When Au/Rh(111) (single adatom, 3% biaxial tensile strain) is calculated with transition-state theory on r²SCAN+rVV10 with PBEsol's prefactor (remark: not checked against measurements; the slab's magnetism may be an artefact; only a scale, as the barrier is under 3 kT), the single-path hopping rate in the most favourable direction at 400 °C is 1.1e+11 s⁻¹. We ran transition-state theory on HSE06//r²SCAN+rVV10 with r²SCAN+rVV10's prefactor on one Sn atom adsorbed on the bare (0001) surface of α-Al<sub>2</sub>O<sub>3</sub> (remark: the same calculation in r2SCAN+rVV10 missed its lab check on barriers) and found that its single-path hopping rate in the most favourable direction at 25 °C is 8.6e+06 s⁻¹, its single-path hopping rate in the most favourable direction at 100 °C is 9.6e+07 s⁻¹, its single-path hopping rate in the most favourable direction at 250 °C is 1.5e+09 s⁻¹ and its single-path hopping rate in the most favourable direction at 400 °C is 6.8e+09 s⁻¹.